r2SCAN meta-GGA predicts that half-Heusler TiIrAs (space group F4̄3m, #216) has a longitudinal e_max of 0.47 C m⁻², a largest longitudinal piezoelectric modulus d of 2.8 pC/N, a largest shear piezoelectric strain coefficient of 4.8 pC/N, a hydrostatic charge coefficient d_h (absolute value) of 0.0 pC/N, a highest longitudinal piezoelectric coefficient g of 13.0 mV m/N and a (k_t²)_max of 0.4 %.